Q: What does DFT (PBE) give for LiNbO₃ (C2/m, monoclinic) ((001) biaxial strain, ε = +2%)?
A: The E(ε) − E(0) is 5.745 meV atom⁻¹ and the direction-averaged in-plane stress σ_ip (positive for tension) is 3.725 GPa.

Task: estimate the DFT (PBEsol) result for ordered Sn₀.₅Ge₀.₂₅Si₀.₂₅O₂ (I-4, tetragonal) ((100) biaxial strain, ε = -0.75%).
Answer: E(ε) − E(0) 1.146 meV atom⁻¹ and direction-averaged in-plane stress σ_ip (positive for tension) -2.126 GPa

Q: What does PET-OMAD-S (machine-learned potential) give for ordered Ba₀.₅Sr₀.₅ZrO₃ (P4/mmm, tetragonal) ((001) biaxial strain, ε = +2%)?
A: The E(ε) − E(0) is 11.88 meV atom⁻¹ and the direction-averaged in-plane stress σ_ip (positive for tension) is 6.354 GPa.

Task: estimate the DFT (PBEsol) result for α-CuInSe₂ ((001) biaxial strain, ε = +3%).
Answer: E(ε) − E(0) 7.778 meV atom⁻¹ and direction-averaged in-plane stress σ_ip (positive for tension) 1.741 GPa

Q: What does SevenNet-0 (machine-learned potential) give for MnFeTi₄O₈ (F-43m, cubic) ((001) biaxial strain, ε = -1%)?
A: The E(ε) − E(0) is 0.726 meV atom⁻¹ and the direction-averaged in-plane stress σ_ip (positive for tension) is -1.050 GPa.

Q: What does DFT (PBE) give for rhombohedral perovskite BiAlO₃ (sheared by +5.4% between the [0001] and [1-100] axes)?
A: The E(ε) − E(0) is 5.609 meV atom⁻¹ and the shear stress component is 2.803 GPa.

Q: What does MEAM (force field) give for TiN ((001) biaxial strain, ε = +1%)?
A: The E(ε) − E(0) is 4.035 meV atom⁻¹ and the direction-averaged in-plane stress σ_ip (positive for tension) is 6.631 GPa.

Task: estimate the PET-OMAD-S (machine-learned potential) result for ordered Ba₀.₅Sr₀.₅Si₂ (I-4m2, tetragonal) ((001) biaxial strain, ε = +1.5%).
Answer: E(ε) − E(0) 2.985 meV atom⁻¹ and direction-averaged in-plane stress σ_ip (positive for tension) 1.286 GPa

Q: What does PET-MAD-S 1.6 (machine-learned potential) give for Zr₂CN (R-3m, rhombohedral) ((0001) biaxial strain, ε = +1%)?
A: The E(ε) − E(0) is 3.490 meV atom⁻¹ and the direction-averaged in-plane stress σ_ip (positive for tension) is 4.397 GPa.

Task: estimate the MACE-MPA-0 (machine-learned potential) result for Zr₅CuPb₃ (P6₃/mcm, hexagonal) ((0001) biaxial strain, ε = -1%).
Answer: E(ε) − E(0) 3.677 meV atom⁻¹ and direction-averaged in-plane stress σ_ip (positive for tension) -2.665 GPa

Q: What does LAK give for α-CsPbBr₃ (sheared by +5.4% between the [110] and [001] axes)?
A: The E(ε) − E(0) is 1.592 meV atom⁻¹ and the shear stress component is 0.219 GPa.

Q: What does DFT (PBEsol) give for B₆P (R-3m, rhombohedral) ((10-10) biaxial strain, ε = -1%)?
A: The E(ε) − E(0) is 2.665 meV atom⁻¹ and the direction-averaged in-plane stress σ_ip (positive for tension) is -4.964 GPa.

Task: estimate the Stillinger-Weber (force field) result for wurtzite ZnS (P63mc) (-1.5% uniaxial strain along [1-100]).
Answer: E(ε) − E(0) 0.949 meV atom⁻¹ and uniaxial tensile stress (negative in compression) -1.051 GPa

Task: estimate the r²SCAN+rVV10 result for ordered MoS₀.₂₅Se₀.₂₅Te₁.₅ (P3m1, trigonal) (+1.6% biaxial (0001) strain at constant perpendicular cell length).
Answer: E(ε) − E(0) 6.182 meV atom⁻¹ and direction-averaged in-plane stress σ_ip (positive for tension) 2.622 GPa

Q: What does DFT (PBEsol) give for K2NiF4-type Sr₂SnO₄ (I4/mmm, tetragonal) ((100) biaxial strain, ε = -2.4%) (remark: doubtful)?
A: The E(ε) − E(0) is 16.53 meV atom⁻¹.

Q: What does rigid-ion Morse (force field) give for Ba₃SnTi₂O₉ (P4/mmm, tetragonal) ((100) biaxial strain, ε = +0.5%)?
A: The E(ε) − E(0) is 0.503 meV atom⁻¹ and the direction-averaged in-plane stress σ_ip (positive for tension) is 1.208 GPa.

Q: What does hybrid DFT (HSE06) give for ordered Si₀.₂₅Ge₀.₇₅ (P-4m2, tetragonal) (-3% biaxial (001) strain at constant perpendicular cell length) (remark: doubtful: it includes the strain energy of another functional's geometry)?
A: The E(ε) − E(0) is 31.95 meV atom⁻¹.

Task: estimate the PET-OMAD-S (machine-learned potential) result for Ba₂TiVS₆ (P-3m1, trigonal) (-0.75% uniaxial deformation along [11-20]).
Answer: E(ε) − E(0) 0.249 meV atom⁻¹ and uniaxial tensile stress (negative in compression) -0.523 GPa

Task: estimate the DFT (PBEsol) result for Ba₂TiSnO₆ (P4/mmm, tetragonal) ((100) biaxial strain, ε = +1%).
Answer: E(ε) − E(0) 2.765 meV atom⁻¹ and direction-averaged in-plane stress σ_ip (positive for tension) 3.271 GPa

Task: estimate the MACE-MPA-0 (machine-learned potential) result for ordered PdNiGe₀.₅Si₁.₅ (Pm, monoclinic) (+0.75% uniaxial deformation along [001]).
Answer: E(ε) − E(0) 0.292 meV atom⁻¹ and uniaxial tensile stress (negative in compression) 0.920 GPa

Q: What does rigid-ion Morse (force field) give for MgZnO2 (P3m1) (-1.5% biaxial strain in the (0001) plane)?
A: The E(ε) − E(0) is 2.764 meV atom⁻¹ and the direction-averaged in-plane stress σ_ip (positive for tension) is -2.589 GPa.

Q: What does GFN1-xTB (tight binding) give for WS₂ (P6₃/mmc, hexagonal) (+3.6% biaxial (0001) strain at constant perpendicular cell length)?
A: The E(ε) − E(0) is 31.45 meV atom⁻¹ and the direction-averaged in-plane stress σ_ip (positive for tension) is 7.656 GPa.

Task: estimate the DFT (PBE) result for ordered In₀.₅Ga₀.₂₅Al₀.₂₅N (Cm, monoclinic) (ε = +2% along [100], all other strain components zero).
Answer: E(ε) − E(0) 3.994 meV atom⁻¹ and uniaxial tensile stress (negative in compression) 4.871 GPa

Q: What does r²SCAN+D3(BJ)-ATM give for ordered In₀.₇₅Ga₀.₂₅P₀.₂₅Sb₀.₇₅ (Pmm2, orthorhombic) (+2.25% biaxial (001) strain at constant perpendicular cell length)?
A: The E(ε) − E(0) is 10.41 meV atom⁻¹ and the direction-averaged in-plane stress σ_ip (positive for tension) is 2.312 GPa.